PBEsol+D3(BJ) run on rhombohedral CuGaO6Si2 (space group R3), neutral Cu(Ga) center, 40-atom cell, from the pure elements (remark: doubtful: it includes the strain energy of another functional's geometry) finished: formation energy E_f = 2.0 eV
HSE06 run on monoclinic Cu2Sc2Zn3 (1 0 0) surface (space group C2/m), 12.5 Å film finished: density of states N(E) averaged over approximately E_F ± 0.2 eV = 0.500 states/eV per atom
HISS run on cubic RuV3 (1 1 0) surface (space group Fm-3m), 4.2 Å film (remark: doubtful) finished: density of states N(E) averaged over approximately E_F ± 0.2 eV = 0.662 states/eV per atom
HSE06 run on Mg6CrMnO8 (space group P4/mmm), neutral O interstitial, 32-atom cell finished: density of states N(E) averaged over approximately E_F ± 0.4 eV = 0.016 states/eV per atom, total spin moment per cell = 16 μ_B, largest on-site spin moment = 4.299 μ_B
r²SCAN run on orthorhombic AgO4PtSc (space group Imma), neutral V(O) center (next to 1 Ag, 1 Pt and 2 Sc), 28-atom cell finished: calculated largest spacing between adjacent energy levels near the Fermi level = 1.141 eV, calculated electronic gap between occupied and empty levels = 1.141 eV
PET-OMat-S (machine-learned potential) run on monoclinic As4Ba3Si2 (0 0 1) surface (space group C2/c), 6.5 Å film finished: specific surface energy = 0.3 J/m2
GGA-PBEsol run on tetragonal AsAuO4 (space group I-4) finished: average volume per atom = 14 Å³ per atom
SevenNet-l3i5 (machine-learned potential) run on tetragonal GePrTi (1 0 0) surface (space group P4/nmm), 8.0 Å film finished: specific surface energy = 1.1 J/m2
r2SCAN+rVV10 run on monoclinic AgLa2Si (space group P2_1/m) finished: density of states N(E) averaged over approximately E_F ± 0.2 eV = 0.973 states/eV per atom
PET-MAD-S 1.6 (machine-learned potential) run on tetragonal BCPdY (space group P4/nmm) finished: minimum optical phonon frequency ω_min at the Γ point (imaginary modes negative) = 97.35 1/cm
r²SCAN run on rutile-type IrO2 finished: density of states N(E) averaged over approximately E_F ± 0.4 eV = 0.463 states/eV per atom
GGA-PBEsol run on TaCrN (space group P31m), (10-10) surface, 17.5 Å film (remark: doubtful: a missing or small moment may come from starting with too little spin, or none) finished: density of states N(E) averaged over approximately E_F ± 0.2 eV = 0.758 states/eV per atom
r²SCAN run on In4Al3P4As3 (space group P1), neutral As vacancy (next to 3 Al and 1 In), 28-atom cell finished: total spin moment per cell = 0.999 μ_B, largest on-site spin moment = 0.089 μ_B
r²SCAN run on rhombohedral BiMg2O6Rh (space group R3), neutral Mg(i) center, 40-atom cell, from the pure elements (remark: doubtful) finished: formation energy E_f = -3.1 eV
r2SCAN+D3(BJ) run on ZrTaSn2Se8 (space group P2/m), sheet, 1 layer (remark: doubtful) finished: WF = 5.5 eV
vdW-DF-cx run on rhombohedral Se3Sn2 (0001) surface (space group R-3c), 6.5 Å film (remark: doubtful: it includes the strain energy of another functional's geometry) finished: specific surface energy = 0.2 J/m2